Simulation summary

Task: estimate the r²SCAN+U+rVV10 result for MoTlCsCl6 (space group P312).
Answer: ΔE to next VB (same spin) 0.50 eV

Q: What does r²SCAN+rVV10 give for ZnGdRbTe3 (space group Cmcm)?
A: The ΔE to next VB (same spin) is 0.06 eV.

Task: estimate the r²SCAN+U result for CrRb2CsF6 (space group P-1).
Answer: ΔE to next VB (same spin) 0.00 eV and magnitude of the VBM offset between spin channels 2.19 eV

Task: estimate the r²SCAN+U result for CaMg14NiO16 (space group Pmmm).
Answer: ΔE to next VB (same spin) 0.37 eV

Task: estimate the r²SCAN+rVV10 result for rhodium(IV) fluoride (space group Cmmm).
Answer: ΔE to next VB (same spin) 0.32 eV

Task: estimate the r²SCAN result for PuPtZnO6 (space group P-31c).
Answer: ΔE to next VB (same spin) 0.23 eV

Q: What does r²SCAN+U give for Na6Fe2C4O16S (space group Fddd)?
A: The ΔE to next VB (same spin) is 0.00 eV.

Task: estimate the r²SCAN result for NaMnC3N3 (space group R-3).
Answer: ΔE to next VB (same spin) 0.10 eV

Q: What does r²SCAN+U give for MnMgLa2Sr2O8 (space group C2/m)?
A: The ΔE to next VB (same spin) is 0.07 eV.

Q: What does r²SCAN+rVV10 give for AgEuCeTe2Se (space group Cmcm)?
A: The ΔE to next VB (same spin) is 0.00 eV and the magnitude of the VBM offset between spin channels is 0.88 eV.

Task: estimate the r²SCAN result for CdCu2B2O6 (space group P2_1/c).
Answer: ΔE to next VB (same spin) 0.00 eV

Task: estimate the r²SCAN+rVV10 result for Ca2TlCs3Cl9 (space group P-3m1).
Answer: ΔE to next VB (same spin) 1.72 eV

Task: estimate the r²SCAN+rVV10 result for CrKAs2OSe6 (space group C2).
Answer: ΔE to next VB (same spin) 0.02 eV

Q: What does r²SCAN+U give for Cs2BaCo2O6 (space group C2/m)?
A: The ΔE to next VB (same spin) is 0.89 eV.

Q: What does r²SCAN+U+rVV10 give for MnH2I5 (space group P1)?
A: The ΔE to next VB (same spin) is 0.08 eV.

Task: estimate the r²SCAN+U result for CoTm2BaO5 (space group Pnma).
Answer: ΔE to next VB (same spin) 0.00 eV